DFT results

Crystal & Case & Theory & Remark & Kinetic energy of the substrate at t = 511.3 fs [eV] \\
\hline
initially clean buckled-dimer Si(100)-p(2×2) with 13.5 F atoms added per nm² & one impact of a neutral 75 eV Ar atom, 0° incidence, aimed 0.1 Å from the midpoint of the widest opening between the uppermost atoms, line of flight 1.44 Å from a F atom lying 0.5 Å beneath the top and 0.89 Å from a Si atom lying 3.5 Å beneath the top, T_slab = 0 K, depths below the topmost host atom (negative above) & r²SCAN molecular dynamics & one trajectory, not a mean & 3.63 \\